First-principles data

formula & space group & system & theory & four-phonon share of heat-carrying phonon scattering in per cent & Wigner coherence term as a percentage of total κ$_L$ \\
\hline
aluminate sodalite Cd$_4$Al$_6$O$_{12}$S & - & at T = 300 K & DFT (r2SCAN) & 7 & 3 \\
CuS$_2$O$_7$ & P$\bar{1}$ & at T = 300 K & DFT (r2SCAN) & 11 & 13 \\